DFT results

Within PBEsol ΔSCF on r²SCAN+rVV10 geometries, a surface Ir atom (bonded to H and 9 Ir; level with the adsorbate-free surface's top heavy atom; one of 4 alike) beside reacted GeH4 (split into GeH (on Ir) and 3 × H (on Ir)) on clean (111) surface of iridium (coverage 0.98 × 10¹⁴ cm⁻²) (remark: its lab check passed, but had no case like this; other products may be lower) is found to have a core-level Ir 4f7/2 binding energy (from the Fermi level, calibrated to one measured line) of 60.37 eV and a core-level Ir 4f7/2 binding-energy shift (relative to the substrate's own line) of -0.43 eV.